Compound; Symmetry; Case; Theory; Remark; Result
Zr2HfMg; Pmm2, No. 25; at 8 gigapascals; DFT (LDA); -; density of states within about 0.2 eV of the Fermi level 1.039 states/eV per atom
Ti2ZrHfN4; Pmmm, No. 47; -; DFT-PBEsol; -; "density of states within about 0.2 eV of the Fermi level 0.399 states/eV per atom; shear modulus (Hill average) 178.3 GPa; Young's modulus (Hill average) 441.4 GPa; Poisson's ratio (Hill average) 0.237; longitudinal speed of sound in a polycrystal 7.918 km/s; transverse speed of sound in a polycrystal 4.646 km/s"
Pd4Pt2GeSi2; Amm2, No. 38; uniaxial [001] strain of +1.6%; DFT-PBEsol; -; density of states within about 0.2 eV of the Fermi level 0.208 states/eV per atom
LaB2; P6/mmm, No. 191; under biaxial strain of +3% in the (11-20) plane; DFT-PBE; -; "density of states within about 0.2 eV of the Fermi level 0.533 states/eV per atom; mean Fermi velocity 5.580 10⁵ m/s; mean in-plane stress, positive in tension 1.399 GPa"
TiN; -; uniaxial [001] strain of -2%; PW91; -; "density of states within about 0.2 eV of the Fermi level 0.423 states/eV per atom; mean Fermi velocity 7.012 10⁵ m/s; energy relative to the unstrained cell 6.760 meV/atom; uniaxial stress, positive in tension -11.37 GPa"
Si3C; R3m, No. 160; uniaxial [1-100] strain of -3%; DFT-PBE; -; "density of states within about 0.2 eV of the Fermi level 0.211 states/eV per atom; mean Fermi velocity 7.484 10⁵ m/s; energy relative to the unstrained cell 4.073 meV/atom; uniaxial stress, positive in tension -2.374 GPa"
CuO; P42/mmc; +1.5% biaxial strain in the (001) plane, other dimensions held; DFT-PBEsol; -; "density of states within about 0.2 eV of the Fermi level 0.560 states/eV per atom; mean Fermi velocity 2.960 10⁵ m/s"
W6CoPt; P4/mmm; -; DFT (r2SCAN); -; "density of states within about 0.2 eV of the Fermi level 0.754 states/eV per atom; spin polarisation near the Fermi level -16.27 %; largest spin moment on one atom 1.304 μB"
CdV2Sc2Mg; Cmmm, No. 65; ε_biax = +2.4% in the (001) plane, all other strains zero; LAK; -; density of states within about 0.2 eV of the Fermi level 0.504 states/eV per atom
Cu4RbS3; P4/mmm, No. 123; -; WC; -; density of states within about 0.2 eV of the Fermi level 0.480 states/eV per atom
AuSn2Sb2; C222; -1.5% uniaxial strain along [100]; DFT (r2SCAN); -; density of states within about 0.2 eV of the Fermi level 0.434 states/eV per atom
TaSiC2; P63mc; -; rSCAN; -; density of states within about 0.2 eV of the Fermi level 0.337 states/eV per atom
LiGa3; Pm-3m, No. 221; under biaxial strain of -1.6% in the (111) plane; DFT-PBE; -; "density of states within about 0.2 eV of the Fermi level 0.369 states/eV per atom; energy relative to the unstrained cell 1.682 meV/atom; mean in-plane stress, positive in tension -1.269 GPa"
CoFe4; Fmmm, No. 69; under biaxial strain of -1% in the (001) plane; DFT-PBEsol; doubtful; density of states within about 0.2 eV of the Fermi level 0.867 states/eV per atom
PtIr2TiSi4; Pm, No. 6; ε = -3% along [010], all other strain components zero; SCAN; -; density of states within about 0.2 eV of the Fermi level 0.455 states/eV per atom
Si4C3Ge; Pmm2, No. 25; at 2 gigapascals; GFN1-xTB (tight binding); -; density of states within about 0.2 eV of the Fermi level 0.139 states/eV per atom